Computed values

Formula	Case	Theory	Remark	Result
amorphous In-Ga-Zn-O (In:Ga:Zn = 1:4:1)	O atom (neighbours Ga at 1.82 Å (which has 3 O), Ga at 1.84 Å (4 O); 2.78 Å from the defect) at an O vacancy (charge 0; the missing O was bonded to 1 In and 2 Ga; nearest metals Ga at 1.6 Å, Ga at 1.7 Å, In at 2.0 Å, Ga at 3.0 Å and Ga at 3.3 Å), spectral broadening 1 eV, measured ZnO peak used as the energy calibration standard	r²SCAN with a full core hole	such values missed their lab check; a learned potential made the glass	X-ray absorption onset E_onset at the O K edge (0.25 Mb criterion) 531.32 eV; centroid energy of the O K-edge absorption spectrum between 528 and 548 eV 538.41 eV; O K-edge XANES peak energy (peak 1 of 4) 532.3 eV; position of the 2nd of 4 oxygen K-edge absorption peaks 537.2 eV; E_peak (O K-edge absorption, peak 3 of 4) 541.4 eV; O K-edge XANES peak energy (peak 4 of 4) 545.8 eV
amorphous In-Ga-Zn-O (In:Ga:Zn = 2:3:1)	random O atom, no defects introduced	r²SCAN with half a core hole	such values missed their lab check; a learned potential made the glass	site-averaged O K-edge XANES onset energy (4 sites with 3 Ga nearest neighbors, 0.25 Mb cross-section criterion, 1 eV broadening, energy scale aligned with the measured ZnO peak) 533.27 eV; site-averaged oxygen K-edge X-ray absorption onset for the 9 atoms bound to 2 indium and 1 gallium (taken at 0.25 Mb after 1 eV broadening and calibration to the experimental peak of ZnO) 531.88 eV; site-averaged oxygen K-edge X-ray absorption onset for the 3 atoms bound to 2 indium and 2 gallium (taken at 0.25 Mb after 1 eV broadening and calibration to the experimental peak of ZnO) 532.26 eV; mean O K-edge absorption onset over the 6 sites bonded to 2 In, 1 Ga and 1 Zn (cross-section threshold 0.25 Mb, 1 eV broadening, calibrated to the measured ZnO peak) 531.90 eV; site-averaged oxygen K-edge X-ray absorption onset for the 13 atoms bound to 1 indium and 2 gallium (taken at 0.25 Mb after 1 eV broadening and calibration to the experimental peak of ZnO) 532.32 eV; mean O K-edge absorption onset over the 4 sites bonded to 1 In, 2 Ga and 1 Zn (cross-section threshold 0.25 Mb, 1 eV broadening, calibrated to the measured ZnO peak) 532.72 eV
amorphous oxide of In and Ga in the atomic ratio 3:1	O atom (neighbours Ga at 2.04 Å (which has 5 O), In at 2.15 Å (6 O), In at 2.18 Å (6 O), In at 2.22 Å (6 O)), pristine structure from quench run 5, 1 eV line broadening, absolute energy scale set by the measured peak of ZnO	r²SCAN with half a core hole	such values missed their lab check; a learned potential made the glass	X-ray absorption onset E_onset at the O K edge (0.25 Mb criterion) 531.68 eV; centroid energy of the O K-edge absorption spectrum between 528 and 548 eV 538.72 eV; O K-edge XANES peak energy (peak 1 of 3) 533.9 eV; position of the 2nd of 3 oxygen K-edge absorption peaks 537.1 eV; E_peak (O K-edge absorption, peak 3 of 3) 539.7 eV
InGaZnO₄ (amorphous, quench rate = 270 K/ps)	O atom (of those within 4 Å) whose 1s level changes most at an O vacancy (charge 0)	r²SCAN with a full core hole	such values missed their lab check; a learned potential made the glass; some sites may ionize in a larger cell; some sites aren't minima in HSE06; some sites include a lasting rearrangement of the glass	site-averaged oxygen K-edge X-ray absorption onset for the 3 atoms bound to 2 indium and 2 zinc (taken at 0.25 Mb after 1 eV broadening and calibration to the experimental peak of ZnO) 531.42 eV; site-averaged O K-edge XANES onset energy (4 sites with 3 In nearest neighbors, 0.25 Mb cross-section criterion, 1 eV broadening, energy scale aligned with the measured ZnO peak) 530.94 eV; mean O K-edge absorption onset over the 3 sites bonded to 1 In, 1 Ga and 1 Zn (cross-section threshold 0.25 Mb, 1 eV broadening, calibrated to the measured ZnO peak) 531.28 eV; normalized first moment of the O K-edge absorption spectrum over 528–548 eV (1 eV broadening, calibrated to the measured ZnO peak, 32-site average) 538.48 eV; centre of gravity of the oxygen K-edge X-ray absorption from 528 to 548 eV, with 1 eV broadening and the energy scale set by the measured ZnO peak, smallest of 32 site values 537.90 eV; center of gravity of the O K-edge absorption spectrum between 528 and 548 eV (broadened by 1 eV, calibrated against the measured peak of ZnO, highest of 32 sites) 538.98 eV